Calculated properties

substitutional Ta on the Ru site at the Σ3 (112)[1-10] symmetric tilt grain boundary of CsCl-type RuAl, one solute atom per 0.87 nm² / RPBE (remark: not checked against measurements) / impurity segregation energy at the most favourable site with respect to a substitutional lattice site in bulk RuAl (negative = exothermic) -0.68 eV